Computed values

formula	symmetry	case	theory	result
Ba3ScZr2O9	P-3m1	K substituting for Ba (site 2 of 2), 1 in 6	r2SCAN meta-GGA	length of lattice vector a 5.934 angstrom; c-axis length 7.273 angstrom; ⟨d⟩ from the doped site to its 12 NNs 2.994 angstrom; ΔV_atom/V_atom -0.193 %
Pd6AuSn12	R-3	-	r2SCAN meta-GGA	length of lattice vector a 12.00 angstrom; c-axis length 10.97 angstrom
Cu2Al2S3Te	C2	point defect Se_S (site 1 of 2), 1/12 substitution	r2SCAN meta-GGA	length of lattice vector a 12.12 angstrom; lattice parameter b 5.497 angstrom; c-axis length 5.508 angstrom; ⟨d⟩ from the doped site to its 4 NNs 2.414 angstrom; ΔV_atom/V_atom 1.065 %
Al3BP3As	Pmm2	point defect Se_As, 1/4 substitution	r2SCAN meta-GGA	length of lattice vector a 3.717 angstrom; lattice parameter b 7.519 angstrom; c-axis length 5.318 angstrom; ⟨d⟩ from the doped site to its 4 NNs 2.484 angstrom; ΔV_atom/V_atom -0.292 %